First-principles data

LAK on r2SCAN geometries gives an O atom (bonded to 1 In, 1 Ga and 1 Zn; to 1 In, 1 Ga and 2 Zn without the defect; 3.61 Å from the defect) at an O vacancy holding two H (charge 0; as one H on metal and a hydroxyl; the missing O was bonded to 3 In; nearest metals In at 2.0 Å, In at 2.1 Å, In at 2.3 Å, Zn at 3.0 Å and Zn at 3.2 Å) in non-crystalline InGaZnO4 (remark: such values missed their lab check; a learned potential made the glass; it may ionize in a larger cell; includes a lasting rearrangement of the glass) a ¹⁷O quadrupolar coupling constant C_Q of 5.37 MHz.

HSE06 on r2SCAN geometries gives an O atom (bonded to 1 Ga and 2 Zn; 2.76 Å from the defect) at interstitial H (charge -1; as H on metal; nearest metals Zn at 1.7 Å, Zn at 1.7 Å, Zn at 2.8 Å, Ga at 2.8 Å and Zn at 3.1 Å) in amorphous Ga-Zn-O with Ga:Zn = 1:2 (remark: such values missed their lab check; a learned potential made the glass; usually not the lowest form at this charge; the sign means little, as η is near 1) a ¹⁷O quadrupolar coupling constant C_Q of 3.98 MHz.

HSE06 on r2SCAN geometries gives an O atom (bonded to 3 In; to 3 In and 1 Ga without the defect; 3.85 Å from the defect) at interstitial H (charge -1; as H on metal; nearest metals In at 1.9 Å, In at 2.0 Å, In at 3.2 Å, In at 3.4 Å and In at 3.5 Å) in amorphous In-Ga-O with In:Ga = 3:1 (remark: such values missed their lab check; a learned potential made the glass; usually not the lowest form at this charge; the sign means little, as η is near 1) a ¹⁷O quadrupolar coupling constant C_Q of 3.78 MHz.

r2SCAN meta-GGA gives an O atom (bonded to 1 In and 3 Zn; 3.47 Å from the defect) at interstitial H (charge -1; as a hydroxyl; nearest metals Ga at 2.4 Å, Zn at 2.5 Å, In at 3.1 Å, Ga at 3.4 Å and Zn at 3.7 Å) in amorphous 1:3:2 indium-gallium-zinc oxide (remark: such values missed their lab check; a learned potential made the glass; it may ionize in a larger cell; metals trap two of the electrons, and in HSE06 such forms are almost never as stable as charge +1) a ¹⁷O quadrupolar coupling constant C_Q of -2.80 MHz and a η (EFG) of 0.32.